Calculated properties

According to a mean-field microkinetic model on rev-vdW-DF2 (worse than guessing on published processes), thermal ALD of rhodium on the (100) surface of rhodium by sequential exposure to [Rh(η5-C5H4Et)(η4-1,3-cyclohexadiene)] and H2 (doses: 10 Pa for 2 s then 100 Pa for 10 s, with 5 s purges, chd: 1,3-cyclohexadiene) (remark: this model missed its lab check; the model has no sink for the precursor's carbon, so any that stays limits growth; no sign that the precursor is stable; rests on which adsorbates are assumed to crowd each other; the precursor may go on decomposing, so the real window may end far lower; the film may be impure) has a highest temperature of the ALD window (scanned from 50 to 400 °C) of 400 °C.